formula	system	theory	isotropic part of the ⁴⁷Ti hyperfine tensor [MHz]	axial component of the ⁴⁷Ti hyperfine tensor, (A∥ − a<sub>iso</sub>)/2 [MHz]	e²qQ/h of ⁴⁷Ti [MHz]	site spin magnetisation (Voronoi-cell integration) [electrons]
anatase TiO<sub>2</sub>	Ge<sub>Ti</sub>, charge +1, spin 1/2, about Cs symmetry, nucleus: Ti with 6 O at 1.87 to 2.30 Å, 2.3 Å from the atom with the most spin	PBEsol on HSE06 geometries	1.34	0.06	20.7	-0.009